DFT results

r2SCAN+rVV10 predicts that (C₄H₆O₂N₂)(C₂H₂O₄)·2H₂O (P1̄, no. 2) has a nearest neighbours (H–O) of 0.98 Å, a nearest neighbours (H–N) of 1.03 Å, a nearest neighbours (C–H) of 1.09 Å and a nearest neighbours (C–O) of 1.22 Å. r2SCAN+rVV10 predicts that copper zinc nickel telluride (Cu₂ZnNiTe₄) (I4̄2m, no. 121) has a nearest neighbours (Ni–Te) of 2.46 Å, a nearest neighbours (Cu–Te) of 2.53 Å and a nearest neighbours (Zn–Te) of 2.62 Å. r²SCAN predicts that strontium ruthenium oxide (SrRuO₃) (P6₃/mmc, no. 194) has a nearest neighbours (Ru–O) of 1.96 Å and a nearest neighbours (Sr–O) of 2.79 Å. r2SCAN+rVV10 gives sodium silver plutonium chloride (NaAg₂PuCl₆) (R3̄, no. 148) a nearest neighbours (Ag–Cl) of 2.65 Å, a nearest neighbours (Pu–Cl) of 2.72 Å and a nearest neighbours (Na–Cl) of 2.75 Å. r²SCAN predicts that thallium silver neptunium sulfide (Tl₂Ag₂NpS₄) (C2/m, no. 12) has a nearest neighbours (Ag–S) of 2.50 Å, a nearest neighbours (Np–S) of 2.73 Å and a nearest neighbours (Tl–S) of 3.25 Å. r²SCAN gives ScRu4ZnGa2 (P4/mmm) a nearest neighbours (Ru–Ga) of 2.59 Å, a nearest neighbours (Ru–Zn) of 2.59 Å and a nearest neighbours (Sc–Ru) of 2.69 Å. r2SCAN+rVV10 predicts that La₄N₂PtTe₂ (C2/m, no. 12) has a nearest neighbours (La–N) of 2.23 Å, a nearest neighbours (La–Pt) of 2.94 Å and a nearest neighbours (La–Te) of 3.38 Å. r²SCAN gives intermetallic La₅Sn₂Bi (I4/mcm, no. 140) a nearest neighbours (La–Sn) of 3.27 Å and a nearest neighbours (La–Bi) of 3.58 Å.